Calculated properties

WMo2Al8 (C2/m) was studied in PBEsol, where its volume per atom equals 14.8 Å^3/atom.
Zr₃Ni₄Ge₂Si₂ (Immm, No. 71) was studied in r²SCAN+rVV10, where its volume per atom equals 14.4 Å^3/atom.
MgZn₂SSe₂ (11-20) (P3m1, No. 156) (slab thickness = 4.0 Å) was studied in LDA, where its ionization potential equals 6.21 eV.
Within N12, the point defect As(Te) in Na₅CuO₂Te (P4/mmm, No. 123) (substitution level 1/4) (remark: doubtful: it includes the strain energy of another functional's geometry) is found to have a substitution energy of 2.34 eV.